Calculated properties

r2SCAN run on tetragonal triuranium silicide(101) surface, 4.8 Å thick finished: vacuum work function = 3.6 eV